Computed values

| crystal | system | theory | remark | result |
|---|---|---|---|---|
| bare β-Si3N4 (0001) surface | Cl atom (bonded to Si of the surface) of reacted SiCl4 (split into Cl3Si (on N and Si) and Cl (on Si)), coverage 0.67 × 10¹⁴ cm⁻² | PBEsol ΔSCF on r²SCAN+rVV10 geometries | its lab check passed, but had no case like this; the surface is metastable, as it has a lower form; other products may be lower | Cl 2p3/2 core ionization energy (relative to the vacuum level of the surface with no adsorbate, calibrated using one experimental peak) 205.00 eV |
| clean α-Al2O3(0001) surface | Cl atom (bonded to Ta, and to Al of the surface; one of 3 alike) of intact adsorbed TaCl5, coverage 0.73 × 10¹⁴ cm⁻² | r²SCAN ΔSCF on r²SCAN+rVV10 geometries | its lab check passed, but had no case like this | Cl 2p3/2 core ionization energy (relative to the vacuum level of the surface with no adsorbate, calibrated using one experimental peak) 204.76 eV |
| bare (100)-oriented silicon surface with asymmetric dimers in a primitive (2×2) pattern | Cl atom (bonded to Hf, and to Si of the surface; one of 2 alike) of intact adsorbed HfCl4, coverage 0.85 × 10¹⁴ cm⁻² | r²SCAN ΔSCF on r²SCAN+rVV10 geometries | its lab check passed, but had no case like this; at best metastable, as a reacted form is lower | Cl 2p3/2 core ionization energy (relative to the vacuum level of the surface with no adsorbate, calibrated using one experimental peak) 204.91 eV |
| bare Mo(110) | Cl atom (in Cl2Mo; bonded to Mo, and to 2 Mo of the surface) of the adsorbed product of the step MoCl3* → MoCl2* + Cl* (earlier: MoCl5 dissociates at its bond to Cl, then the fragment gives Cl to the face), coverage 0.89 per nm² | RPBE ΔSCF on r²SCAN+rVV10 geometries | its lab check passed, but had no case like this; the product may have lower forms | Cl 2p3/2 core-level binding energy relative to E_F (calibrated against one experimental peak) 199.53 eV |
| bare a-InGaZnO4 surface | Cl atom (in BCl2; bonded to B, and to Zn of the surface) of reacted BCl3 (split into BCl2 (on O and Zn) and Cl (on Ga)), coverage 0.86 × 10¹⁴ cm⁻² | PBEsol ΔSCF on r²SCAN+rVV10 geometries | its lab check passed, but had no case like this; one small patch, and a learned potential made the glass; other products may be lower | Cl 2p3/2 core ionization energy (relative to the vacuum level of the surface with no adsorbate, calibrated using one experimental peak) 205.93 eV |
| adsorbate-free Ru (0001) facet | Cl atom (in Cl3OW; bonded to W, and to 2 Ru of the surface) of reacted WOCl4 (split into Cl3OW (on Ru) and Cl (on Ru)), coverage 0.99 × 10¹⁴ cm⁻² | PBEsol ΔSCF on r²SCAN+rVV10 geometries | its lab check passed, but had no case like this; other products may be lower | Cl 2p3/2 core-level binding energy relative to E_F (calibrated against one experimental peak) 198.80 eV |
| F/a-SiO2 at 4.1 F atoms nm⁻² | Cl atom (bonded to Si of the surface) of reacted MoOCl4 (split into Cl3MoO (on O) and Cl (on Si)), coverage 0.69 × 10¹⁴ cm⁻² | PBEsol ΔSCF on r²SCAN+rVV10 geometries | its lab check passed, but had no case like this; one small patch, and a learned potential made the glass; the surface is metastable, as it has a lower form; other products may be lower | Cl 2p3/2 core ionization energy (relative to the vacuum level of the surface with no adsorbate, calibrated using one experimental peak) 205.97 eV |
| adsorbate-free Ir (111) facet | Cl atom (in Cl2Ga; bonded to Ga) of reacted GaCl3 (split into Cl2Ga (on Ir) and Cl (on Ir)), coverage 0.98 × 10¹⁴ cm⁻² | RPBE ΔSCF on r²SCAN+rVV10 geometries | its lab check passed, but had no case like this; other products may be lower | Cl 2p3/2 core-level binding energy relative to E_F (calibrated against one experimental peak) 198.11 eV |
| hydroxylated monoclinic HfO2(-111), with 2.3 terminal OH and 2.3 bridging OH per nm² | Cl atom (in Cl3Hf; bonded to Hf, and to Hf of the surface; one of 2 alike) of reacted HfCl4 (split into Cl3Hf (on Hf and O) and Cl (on Hf)), coverage 0.76 per nm² | PBEsol ΔSCF on r²SCAN+rVV10 geometries | its lab check passed, but had no case like this; other products may be lower | Cl 2p3/2 core ionization energy (relative to the vacuum level of the surface with no adsorbate, calibrated using one experimental peak) 203.84 eV |
| adsorbate-free Rh (111) facet | Cl atom (bonded to 3 Rh of the surface) of the adsorbed product of the step MoO2Cl2 → MoO2Cl* + Cl*, coverage 1.01 × 10¹⁴ cm⁻² | RPBE ΔSCF on r²SCAN+rVV10 geometries | its lab check passed, but had no case like this; the product may have lower forms | Cl 2p3/2 core-level binding energy relative to E_F (calibrated against one experimental peak) 198.59 eV |
| adsorbate-free W (110) facet | Cl atom (bonded to 3 W of the surface; one of 4 alike) of the adsorbed product of the step MoCl3* → MoCl2* + Cl* (earlier: MoCl5 dissociates at its bond to Cl, then the fragment gives Cl to the face), coverage 0.88 × 10¹⁴ cm⁻² | PBEsol ΔSCF on r²SCAN+rVV10 geometries | its lab check passed, but had no case like this; one Cl had left the Mo atom beforehand, which the equation doesn't show; the product may have lower forms | Cl 2p3/2 core-level binding energy relative to E_F (calibrated against one experimental peak) 199.53 eV |
| bare Cu(100) | Cl atom (in ClMoO2; bonded to Mo) of reacted MoO2Cl2 (split into ClMoO2 (on Cu) and Cl (on Cu)), coverage 0.99 per nm² | r²SCAN ΔSCF on r²SCAN+rVV10 geometries | its lab check passed, but had no case like this; other products may be lower | Cl 2p3/2 core-level binding energy relative to E_F (calibrated against one experimental peak) 198.59 eV |
| pristine NiAl (110) facet | Cl atom (bonded to Ta, and to Al of the surface; one of 4 alike) of intact adsorbed TaCl5, coverage 1.08 × 10¹⁴ cm⁻² | RPBE ΔSCF on r²SCAN+rVV10 geometries | its lab check passed, but had no case like this | Cl 2p3/2 core-level binding energy relative to E_F (calibrated against one experimental peak) 198.93 eV |
| bare Al(111) | Cl atom (bonded to Al of the surface) of reacted SiH2Cl2 (split into ClH2Si (on Al) and Cl (on Al)), coverage 0.91 per nm² | PBEsol ΔSCF on r²SCAN+rVV10 geometries | its lab check passed, but had no case like this; other products may be lower | Cl 2p3/2 core-level binding energy relative to E_F (calibrated against one experimental peak) 198.36 eV |